First-principles data

Compound	Case	Functional	Computed maximum gap around the Fermi energy [eV]	Computed energy gap between occupied and unoccupied states [eV]
LuHCl	F_{H} in a sheet, substitution level 1/8	WC	2.517	0.000